DFT results

Formula  Symmetry  Case  Method  Remark  Result
interstitial H at the coincidence interface of Si-terminated NiSi2(111) with Ti-terminated TiN(111)  -  Γ = 1/0.88 atoms/nm², 7:12 interface supercell, twisted by 10.9°, TiN lattice strained -2.8% and -2.8%  r²SCAN  not checked against measurements; an idealized interface, with no sites tried inside the TiN; the conductor would break within itself first  energy to move a solute from an interstitial site in bulk NiSi2 to the TiN fracture surface (negative if bound) -3.03 eV
amorphous In-Ga-Zn-O (In:Ga:Zn = 2:1:1)  -  O atom (neighbours Zn at 1.99 Å (which has 4 O), Ga at 2.03 Å (5 O), In at 2.13 Å (5 O), In at 2.15 Å (5 O)), quenched sample no. 1, free of defects  HSE06 ΔSCF on r2SCAN geometries  not checked against measurements; a learned potential made the glass  ΔE_B(O 1s) with respect to the pristine-film O average 0.42 eV
tantalum trialuminide  I4/mmm, #139  mode I cleavage on (110), D022 structure, cut between atomic planes 1.36 Å apart, with Al outermost on one side and Ta and Al on the other  r²SCAN  not checked against measurements  Griffith work of fracture after relaxation in a 1×1 in-plane cell (both fracture surfaces together) 3.48 J m⁻²; rigid decohesion energy (sum over both surfaces, no relaxation) 4.56 J m⁻²; peak tensile stress in unrelaxed cleavage 32.5 GPa; opening displacement at peak traction 0.6 Å; ideal work of separation per severed bond (no relaxation) 0.55 eV
manganese at the coincidence-lattice interface of copper (111) with the nitrogen-terminated (111) face of TiN  -  Γ = 1/0.66 atoms/nm², 4:3 interface supercell, twisted by 30°, TiN lattice strained -2.4% and -2.4%  GGA-PBEsol  the same calculation in r2SCAN missed its lab check; an idealized interface, with no sites tried inside the TiN  solute-induced change in the work of separation per solute atom in the Rice-Wang model, solute on the TiN side after fracture (negative = embrittling) -0.96 eV